1. W (110), bare, reaction [C4H7O]* + MoOCl4 → Cl* + [C4H7O]MoOCl3* at a full inhibitor layer of butanal (bound by butanal → C4H7O* + ½ H2; 4.0 per nm²), in-plane cell area 1.48 nm²: r²SCAN+rVV10 Bader charge of the reacting W atom at the transition state 0.04 e, Bader charge of the reacting O atom at the transition state -1.15 e, Bader charge of the reacting Mo atom at the transition state 2.14 e, Bader charge of the reacting Cl atom at the transition state -0.59 e